We ran r2SCAN meta-GGA on Sc4PtNi3 in R-3m and found that its DOS within ~0.2 eV of EF is 0.638 states/eV per atom.
We ran HSE06 hybrid DFT on the (010) surface plane of Mg₂B (magnesium boride) in C2/m, monoclinic (9.4 Å film) (remark: doubtful) and found that its DOS within ~0.2 eV of EF is 0.278 states/eV per atom.
When a thin film exposing the (100) face of Nb-Pt-Ni compound NbPt₆Ni₂ (about 11 Å thick (on the ordered crystal's own axes)) is calculated with DFT (PBEsol), the DOS within ~0.2 eV of EF is 0.925 states/eV per atom.
We ran HSE12s on the (100) surface plane of Ga-Al compound Ga₇Al₃ in C2/m, monoclinic (7.4 Å film) and found that its DOS within ~0.2 eV of EF is 0.347 states/eV per atom.
When the (100) surface of Ba2Bi in I4/mmm (10.4 Å film) is calculated with DFT (PBEsol), the DOS within ~0.2 eV of EF is 0.703 states/eV per atom.
We ran HSE03 on the (112̄0) surface plane of HfTaVC₂ (hafnium tantalum vanadium carbide) in R3m, rhombohedral (7.8 Å film) and found that its DOS within ~0.2 eV of EF is 0.384 states/eV per atom.
We ran HSE06 hybrid DFT on the (100) surface plane of HfTi₂N (hafnium titanium nitride) in Cmmm, orthorhombic (9.1 Å film) and found that its DOS within ~0.2 eV of EF is 0.378 states/eV per atom.
When a thin film exposing the (110) face of Au-Ag compound Au₈Ag (about 12 Å thick ({100} on the underlying cubic axes), with Cu for the outermost Au) is calculated with r2SCAN meta-GGA, the DOS within ~0.2 eV of EF is 0.304 states/eV per atom.
When the (010) surface plane of Sr-Ca-Au compound Sr₂CaAu in Pnma, orthorhombic (5.2 Å film) is calculated with r2SCAN+SOC, the DOS within ~0.2 eV of EF is 0.941 states/eV per atom.
When the (100) surface plane of Ta-Pd compound TaPd₃ in Pmmn, orthorhombic (4.5 Å film) is calculated with rev-vdW-DF2, the DOS within ~0.2 eV of EF is 0.765 states/eV per atom.
We ran DFT-LDA on the (110) surface plane of Ca-Y-Cu-Ga compound CaYCu₂Ga₄ in Amm2, orthorhombic (8.9 Å film) (remark: doubtful) and found that its DOS within ~0.2 eV of EF is 0.401 states/eV per atom.
We ran HSE06 hybrid DFT on a thin film exposing the (101̄0) face of La-Sc-Pd-Ga compound LaScPd₂Ga₂ (about 12 Å thick, with In for the outermost Ga) and found that its DOS within ~0.2 eV of EF is 0.516 states/eV per atom.